[r2SCAN] Hg2SrZnO4 (No. 10): alloy formation enthalpy from the R-3m parent compounds HgZnO2 and HgSrO2 = 77.36 meV/atom
[MEAM (force field)] Mn5Ni (No. 189) (remark: without LO-TO splitting): highest phonon wavenumber at q = 0 (without LO–TO splitting) = 238 cm⁻¹
[PBEsol] W2Mo3S9Se, neutral Se_S center (site 1 of 9) in a sheet, supercell of 30 atoms (remark: doubtful): IP = 5.6 eV
[r2SCAN] TaCrAlC(10-10) surface (No. 186), 5.1 Å thick film (remark: doubtful: the reference from which the result counts may be unsound): specific surface energy = 2.4 J/m2